Simulation summary

[r2SCAN] LaCoZn [P-62m], (10-10) surface, 18.2 Å film: work function = 2.69 eV
[PET-OMAD-S (machine-learned potential)] tetragonal AuAg2In [I-4m2], substitutional Hg impurity at the In site, 1/8 substitution: substitution energy = 0.30 eV
[optB88-vdW] trigonal chromic iodide (CrI3) [P-31m], neutral I vacancy, periodic cell with 24 atoms: calculated gap between filled and empty levels = 0.139 eV
[PBEsol] monoclinic NiCo2Se4 [C2/m]: volume = 15.6 Å³ per atom
[PBEsol] rhombohedral Ti3N [R-3c], substitutional vanadium impurity at the Ti site, 1/24 substitution: density of states within about 0.4 eV of the Fermi level = 0.792 states/eV per atom
[HSE06] trigonal Rh2Au3Zn4 (10-10) [P-3m1], film thickness 7.4 Å (remark: doubtful: it includes the strain energy of another functional's geometry): surface energy = 1.50 J/m²
[HSE06] tetragonal Sr2MnFeO6 [P4/mmm], neutral Sr vacancy, periodic cell with 40 atoms: density of states within about 0.4 eV of the Fermi level = 0.103 states/eV per atom, spin polarisation near the Fermi level = 11.45 %, net spin moment of the cell = 26.14 μB, largest spin moment on one atom = 3.314 μB
[optPBE-vdW] tetragonal Ti3Ru8Al5 [I4mm], neutral Ru vacancy (site 1 of 4), periodic cell with 32 atoms: density of states within about 0.4 eV of the Fermi level = 0.636 states/eV per atom
[r2SCAN+rVV10] orthorhombic silver orthothiophosphate (Ag3PS4) [Pmn2_1], substitutional Bi impurity at the S site (site 2 of 3), 1/16 substitution: substitution energy = 2.31 eV
[optB88-vdW] wurtzite-stannite MgCu2SiS4, substitutional Pt impurity at the Cu site, x_Pt = 6.25%: net spin moment of the cell = 0.997 μB, largest spin moment on one atom = 0.362 μB
[mBEEF] Ta3Ir [Pm-3n], Ti substituting for Ta, 1 in 24 (remark: doubtful: it includes the strain energy of another functional's geometry): substitution energy = -0.29 eV
[LDA] GaAl3AsSb3 [P3m1], (11-20) surface, 6.4 Å film (remark: doubtful: it includes the strain energy of another functional's geometry): surface energy = 0.65 J/m²
[rVV10] orthorhombic WMo2VSe8 [Pmm2], neutral interstitial Mo, periodic cell with 24 atoms (remark: doubtful: the cells may differ in a second way, such as a distortion that only some of them made, so their differences needn't come from the stated change): density of states within about 0.4 eV of the Fermi level = 0.298 states/eV per atom
[LDA] trigonal Ca6Sn2O (10-11) [P-3m1], film thickness 12.3 Å (remark: doubtful: it includes the strain energy of another functional's geometry): surface energy = 0.86 J/m²
[r2SCAN+rVV10] tetragonal CoPtCuAl5 (110) [P4mm], film thickness 4.0 Å: density of states within about 0.2 eV of the Fermi level = 0.491 states/eV per atom, spin polarisation near the Fermi level = -9.54 %, largest spin moment on one atom = 1.250 μB
[r2SCAN+D3(BJ)-ATM] orthorhombic Cs3AgF4 [Immm], neutral Ag vacancy, periodic cell with 32 atoms: net spin moment of the cell = 1 μB, largest spin moment on one atom = 0.461 μB
[r2SCAN+D3(BJ)+SOC] Pt6PdSn [P4/mmm], neutral Sn-on-Pd antisite, 32-atom cell: density of states within about 0.4 eV of the Fermi level = 0.839 states/eV per atom
[LDA] monoclinic Ag5F3Br2 [C2/m], neutral interstitial Ag, 30-site supercell, all Δμ = 0 relative to the elemental phases (remark: doubtful: it includes the strain energy of another functional's geometry): defect formation energy = 0.25 eV
[r2SCAN] rhombohedral Al7As5Sb2 [R3m], substitutional Sn impurity at the Al site (site 7 of 7), 1/21 substitution: lattice constant a = 4.141 Å, lattice constant c = 70.83 Å, mean distance from the doped site to its 4 nearest neighbours = 2.761 Å, change in volume per atom = 1.466 %
[PET-OMat-S (machine-learned potential)] tetragonal Au2SiTe4 (101) [I-42m], film thickness 15.6 Å: surface energy = 0.15 J/m²
[HSE06] Pt2PdTe6, thin (11-20)-oriented layer, t_film ≈ 10 Å, surface ∥ parent {10-10}_hex, Se replacing the outermost Te: work function = 5.54 eV
[HSE06] orthorhombic Hf4Zn5GaAl6 [Fmmm], mid pair (remark: doubtful: the average over energy may be far from the value at the Fermi level itself, and can even change the other way): density of states within about 0.4 eV of the Fermi level = 0.229 states/eV per atom
[r2SCAN] orthorhombic WTi3O8 [Immm], neutral O vacancy (site 1 of 3), 36-site supercell, all Δμ = 0 relative to the elemental phases (remark: doubtful): defect formation energy = 5.61 eV
[PBEsol] cubic elemental rhodium (Rh) [Fm-3m], substitutional Mg, 1/27 substitution: density of states within about 0.4 eV of the Fermi level = 1.364 states/eV per atom